Calculated properties

| Crystal | Symmetry | Theory | Remark | Result |
|---|---|---|---|---|
| Ni3O4 | Cmmm | HSE06 fit to orders, Monte Carlo | classical, and 549 K with the quantum factor | Néel temperature by the fit to orders in HSE06 275 K |
| Ir8Mn | I4/mmm | r2SCAN | - | energy of formation -0.10 eV per atom |